[HSE06 ΔSCF on r²SCAN+rVV10 geometries] silanol-terminated SiO2 (α-cristobalite, (101) face) with 4.9 single ≡Si–OH sites per nm², surface O atom (bonded to H and Si, and to In of the adsorbate; donating an H bond to Cl; 0.1 Å above the adsorbate-free surface's top heavy atom) beside the adsorbed product of the step In-O-H* + HfCl4 → In-O-HfCl3* + HCl (earlier: InMe3 binds at O-H and loses Me as CH4, then H2O replaces the grafted group's Me with OH, releasing CH4 (twice)), coverage = 0.61/nm2 (remark: its lab check passed, but had no case like this; the product may have lower forms): O 1s core-level binding energy (CLBE, from the surface's pre-adsorption vacuum level, aligned to one measured peak) = 539.34 eV, O 1s CLS relative to the substrate component = 1.39 eV